Calculated properties

Compound  Space group  System  Theory  Remark  Result
Mg2Zn2SSeTe2  P-4  -  DFT-HSE06  -  calculated bandgap 2.70 eV
TaWMo3N5  P3m1  Ti-on-W substitution, 1 of 4 replaced  DFT-r2SCAN  -  ΔE_sub -4.15 eV
D022 MoNi3  -  -  DFT-PBEsol  without LO-TO splitting  top zone-centre optical mode 264 1/cm
B1 InN  -  vanadium-on-In substitution, 1 of 16 replaced  revM06  -  net spin magnetic moment per cell 2 Bohr magnetons; highest spin magnetic moment among all atomic sites 1.993 Bohr magnetons
ZnBi2F12  -  two-dimensional crystal  HLE16  -  calculated HOMO-LUMO gap 2.912 eV
MnRuIrGa  R3m  -  DFT-PBEsol  -  lattice parameter a 4.214 Å; lattice parameter c 10.32 Å
VMoP2  P-3m1  neutral P-on-Mo antisite, 36 atoms/cell  TASK  -  density of states within about 0.4 eV of the Fermi energy 0.455 states/eV per atom
Co2AlSi2  P-3m1  Li substituting for Co, 1 in 12  DFT-PBEsol  -  density of states within about 0.4 eV of the Fermi energy 0.287 states/eV per atom
MgZrSb  P4/nmm  -  DFT-r2SCAN  -  mean atomic volume 23.3 A^3/atom
Co3NiP4  Pm  neutral P vacancy defect (next to 5 Co and 1 Ni), 32 atoms per supercell, pure elements as reference  SevenNet-0 (machine-learned potential)  -  defect formation energy 1.82 eV
Hf4RhIn  P4/mmm  (110) face, film 9.1 angstroms in thickness  DFT-PBEsol  -  workfunction 4.11 eV
CsTl2NbTe4  I-42m  -  HLE16  doubtful  orientationally averaged effective hole mass (harmonic average) 0.704 m₀